First-principles data

With r²SCAN, we obtain for Zr2WIn [P4/mmm, no. 123] a real part of the dielectric function at 633 nm of 12 and an imaginary part of the dielectric function at 633 nm of 22.